Calculated properties

[r2SCAN+U] VTa2O6 in C2/m, monoclinic: centroid of the Ta-projected phonon DOS = 189 cm-1, centroid of the V-projected phonon DOS = 203 cm-1, centroid of the O-projected phonon DOS = 459 cm-1
[r2SCAN] AlTiN2 in P4/mmm: centroid of the Al-projected phonon DOS = 323 cm-1, centroid of the Ti-projected phonon DOS = 289 cm-1, centroid of the N-projected phonon DOS = 546 cm-1
[r2SCAN+rVV10] UMg2Na3Te6 in C2/m, monoclinic: average phonon frequency ⟨ω⟩ = 115 cm-1, Debye characteristic temperature from the first moment of the phonon spectrum = 220 K, largest frequency gap in the phonon band structure = 0 cm-1, vibrational energy at 0 K = 21.4 meV/atom, constant-volume specific heat capacity at 298 K = 0.259 kJ/(kg K)
[r2SCAN] Cu3PS4 in I-42m, tetragonal: centroid of the Cu-projected phonon DOS = 119 cm-1, centroid of the P-projected phonon DOS = 361 cm-1, centroid of the S-projected phonon DOS = 277 cm-1
[r2SCAN] ZnBeSe2 in I-42d: centroid of the Zn-projected phonon DOS = 152 cm-1, centroid of the Be-projected phonon DOS = 456 cm-1, centroid of the Se-projected phonon DOS = 167 cm-1